compound; symmetry; functional; result
CsRbZrF6; P3m1; r2SCAN meta-GGA; atomic volume 18.4 A^3/atom
SnHfMg2O6; R3, #146; SevenNet-0 (machine-learned potential); "C44 82.78 GPa; Γ-point frequency of the computational cell's topmost phonon branch 682.1 cm-1; VRH Poisson's ratio 0.283; longitudinal acoustic velocity (polycrystalline average) 6.447 km s⁻¹; polycrystalline transverse sound velocity 3.544 km s⁻¹; Debye temperature (elastic) 519.0 K"